Computed values

Compound	System	Functional	Remark	A_iso(⁶⁹Ga) [MHz]	Axial hyperfine coupling constant b of ⁶⁹Ga (with A∥ = a + 2b) [MHz]
β-Ga₂O₃	Cd incorporated on the Ga sublattice, charge +1, spin 1, on the Ga site with 6 O at a mean 2.00 Å, about Cs symmetry, nucleus: Ga with 4 O at 1.82 to 1.88 Å, 1.88 Å from the atom with the most spin, mean of 2 alike	PBEsol on HSE06 geometries	the isotropic part lacks core polarization	-20.8	0.71
wurtzite GaN	Fe incorporated on the Ga sublattice next to Sn incorporated on the Ga sublattice, charge +1, spin 5/2, about Cs symmetry, nucleus: Ga with 4 N at 1.94 to 1.95 Å, 3.17 Å from the atom with the most spin, mean of 2 alike	HSE06 hybrid DFT	the isotropic part lacks core polarization	5.65	0.97